Simulation summary

| compound | symmetry | system | theory | atomic volume [Å³ per atom] |
|---|---|---|---|---|
| Li2Nb2Se3S | P3m1, no. 156 | [11-20] axis strained uniaxially by -3% | PET-OMAD-S+D3(BJ) (machine-learned potential) | 15.9 |